MoMnC (P4/mmm) by r²SCAN => magnetization M 0.00 μB per atom
Cu3ZnTe4 (Cm) by r2SCAN+rVV10 => magnetization M 0.00 μB per atom